* HfZrMoRh in P4mm, No. 99, neutral Mo vacancy, 32-atom cell: r2SCAN average outward movement of the atoms coordinating the defect site -0.046 Å, largest host-atom relaxation distance 0.053 Å
* Sr3Sn2O7 in Cmcm, No. 63, Si atom occupying a Sn lattice site, 12.5% Si: HSE06 unit cell dimension a 20.37 Å, unit cell dimension b 5.718 Å, c lattice constant 5.664 Å, average bond length at the dopant site (6 nearest neighbors) 1.854 Å, relative change in volume per atom -2.738 %
* Sr2HfSnO6 in P21/c, No. 14, neutral Sr vacancy, 40-atom cell, from the pure elements: PBEsol defect formation enthalpy ΔH_f 9.29 eV
* W2Mo13 in P-1, neutral Mo vacancy (site 6 of 7), 30-atom cell: HSE06 density of states N(E) averaged over approximately E_F ± 0.4 eV 0.480 states/eV per atom
* Zr2N in P-3m1: r2SCAN (remark: doubtful: two programs disagree under PBEsol) c lattice constant 5.256 Å
* CrRh2 in P-62m, No. 189: PBEsol+DMFT largest lasting magnetic moment of any d shell in the paramagnetic regime 0.698 μ_B, maximum short-time (τ = 0) d-shell moment 2.252 μ_B, quasi-particle mass in units of the bare band mass 1.399
* Hf3Rh2CuGaAl2 in Amm2, No. 38: r²SCAN+SOC density of states N(E) averaged over approximately E_F ± 0.2 eV 0.237 states/eV per atom
* K3H2GeNO3 in P-1, No. 2, Sb atom occupying a Ge lattice site, 1 in 4: SevenNet-l3i5 (machine-learned potential) substitutional energy 2.00 eV
* Rb3FeO3 in C2/m, No. 12: LDA calculated widest gap in the density of states around E_F 1.144 eV, calculated energy of the lowest unoccupied state relative to the highest occupied state 1.144 eV
* MgScIrPt in P4mm, neutral Ir vacancy, 32-atom cell, from the pure elements: optB88-vdW (remark: doubtful: it includes the strain energy of another functional's geometry) defect formation enthalpy ΔH_f 1.64 eV
* BaPtSn3 in I4mm, Sb substituting for Sn (8-fold site), 1 in 15: r²SCAN+SOC density of states N(E) averaged over approximately E_F ± 0.4 eV 0.314 states/eV per atom
* CsK2I3 in I4/mmm: PBEsol elastic stiffness coefficient c44 2.78 GPa, Poisson's ratio (Voigt–Reuss–Hill average) 0.297, longitudinal sound speed in the polycrystalline material 2.294 km s⁻¹, isotropic aggregate V_S 1.232 km s⁻¹, Debye temperature from elastic constants 112.7 K
* MgCuP in P63mc, No. 186: rev-vdW-DF2 hole effective mass m_h* harmonically averaged over directions 0.204 m_0
* Nb6PtAl in Pm-3, No. 200: PET-OMat-S (machine-learned potential) Poisson's ratio (Voigt–Reuss–Hill average) 0.333, longitudinal sound speed in the polycrystalline material 5.139 km s⁻¹, isotropic aggregate V_S 2.572 km s⁻¹, Debye temperature from elastic constants 329.8 K
* K3NbSe2Te2(110) in Fmm2, No. 42, 8.1 Å film: r²SCAN+D3(BJ) specific surface energy 0.29 J/m²
* Sc3CoCu2 in P4/mmm, No. 123, Ti atom occupying a Sc lattice site (14-fold site), 1 in 12: PBEsol density of states N(E) averaged over approximately E_F ± 0.4 eV 0.819 states/eV per atom, spin polarization near the Fermi level -0.79 %